Calculations on Ba3ScIn4 (P4/mmm) with r²SCAN yield a bare conduction-electron plasma energy E_p of 3.62 eV, a lowest of the three principal unscreened plasma energies of 2.42 eV, a lowest plasmon frequency of 10.10 eV, a −Re(ε)/Im(ε) at a wavelength of 633 nm of 0.54, a solar absorptance α_s (opaque) of 42 % and a visible light transmittance of a 10 nm film of 37 %.
Calculations on MgGa2Ge2 (P-3m1) with r²SCAN yield a bare conduction-electron plasma energy E_p of 3.85 eV, a lowest of the three principal unscreened plasma energies of 3.12 eV, a lowest plasmon frequency of 14.78 eV, a solar absorptance α_s (opaque) of 46 %, a visible light transmittance of a 10 nm film of 11 % and a hyperbolic bandwidth of 0.00 eV.
With r²SCAN, we obtain for In5Pd4Sr2 (Fmmm) a bare conduction-electron plasma energy E_p of 4.48 eV, a lowest of the three principal unscreened plasma energies of 3.92 eV, a lowest plasmon frequency of 10.89 eV, a −Re(ε)/Im(ε) at a wavelength of 633 nm of 0.67, a solar absorptance α_s (opaque) of 35 % and a visible light transmittance of a 10 nm film of 41 %.
Calculations on Mg4Pt2Zn (R-3m) with r²SCAN yield a bare conduction-electron plasma energy E_p of 5.41 eV, a lowest of the three principal unscreened plasma energies of 4.14 eV, a lowest plasmon frequency of 12.71 eV, a −Re(ε)/Im(ε) at a wavelength of 633 nm of 1.0, a solar absorptance α_s (opaque) of 29 % and a visible light transmittance of a 10 nm film of 29 %.